{"compound": "orthorhombic AuPdSn8 (100) surface", "space_group": "C222", "system": "13.2 Å film", "method": "DFT-PBE", "mean nearest-neighbor separation [angstrom]": 2.775, "slab thickness between the outermost nuclei [angstrom]": 12.19, "minimum nearest-neighbour distance [angstrom]": 2.692}
{"compound": "baddeleyite-type O2Ti (010) surface", "space_group": "P21/c", "system": "4.9 Å film", "method": "DFT-PBEsol", "mean nearest-neighbor separation [angstrom]": 1.804, "slab thickness between the outermost nuclei [angstrom]": 4.377, "minimum nearest-neighbour distance [angstrom]": 1.776}
{"compound": "ZrTi3N4", "space_group": "R-3m", "system": "(11-20) surface, 6.1 Å film", "method": "DFT-PBE", "mean nearest-neighbor separation [angstrom]": 2.022, "slab thickness between the outermost nuclei [angstrom]": 4.691, "minimum nearest-neighbour distance [angstrom]": 1.952}
{"compound": "monoclinic ordered WSe0.5Te1.5", "space_group": "C2/m", "system": "sheet, 2 layers", "method": "rev-vdW-DF2", "mean nearest-neighbor separation [angstrom]": 2.641, "z_max − z_min of the atomic positions [angstrom]": 10.82, "average layer-to-layer distance [angstrom]": 7.062}
{"compound": "Ta2MoCo", "space_group": "Fm-3m", "system": "(110) surface, 8.9 Å film", "method": "DFT-PBE", "mean nearest-neighbor separation [angstrom]": 2.632, "slab thickness between the outermost nuclei [angstrom]": 6.597, "minimum nearest-neighbour distance [angstrom]": 2.552}
{"compound": "orthorhombic ordered InSe0.5S0.5 (100) surface", "space_group": "Pmn21", "system": "4.1 Å film", "method": "DFT-PBE", "mean nearest-neighbor separation [angstrom]": 2.556, "slab thickness between the outermost nuclei [angstrom]": 3.216, "minimum nearest-neighbour distance [angstrom]": 2.487}
{"compound": "AsN2Sb", "system": "sheet", "method": "DFT-PBE", "mean nearest-neighbor separation [angstrom]": 1.953, "z_max − z_min of the atomic positions [angstrom]": 2.482, "a-axis length [angstrom]": 5.163, "cell parameter along the b axis [angstrom]": 5.184, "average distance d_avg from As to the 3 nearest atoms [angstrom]": 1.919, "average distance d_avg from Sb to the 3 nearest atoms [angstrom]": 2.111}
{"compound": "AlB2Mn2 MAB phase (100) surface", "system": "10.1 Å film", "method": "DFT-PBEsol", "mean nearest-neighbor separation [angstrom]": 1.995, "slab thickness between the outermost nuclei [angstrom]": 8.723, "minimum nearest-neighbour distance [angstrom]": 1.738}
{"compound": "tetragonal FeMn (110) surface", "space_group": "P4/mmm", "system": "6.9 Å film", "method": "DFT-PBEsol", "remark": "doubtful", "mean nearest-neighbor separation [angstrom]": 2.318, "slab thickness between the outermost nuclei [angstrom]": 5.024, "minimum nearest-neighbour distance [angstrom]": 2.298}
{"compound": "ZrTiN2", "space_group": "R-3m", "system": "(11-20) surface, 4.7 Å film", "method": "DFT-PBEsol", "mean nearest-neighbor separation [angstrom]": 2.100, "slab thickness between the outermost nuclei [angstrom]": 3.018, "minimum nearest-neighbour distance [angstrom]": 2.020}
{"compound": "tetragonal MoNW (100) surface", "space_group": "I-4m2", "system": "6.3 Å film", "method": "DFT (r2SCAN)", "mean nearest-neighbor separation [angstrom]": 2.090, "slab thickness between the outermost nuclei [angstrom]": 4.684, "minimum nearest-neighbour distance [angstrom]": 2.020}
{"compound": "orthorhombic O5Ta2 (010) surface", "space_group": "Pmmn", "system": "13.1 Å film", "method": "DFT-PBE", "mean nearest-neighbor separation [angstrom]": 1.916, "slab thickness between the outermost nuclei [angstrom]": 11.06, "minimum nearest-neighbour distance [angstrom]": 1.866}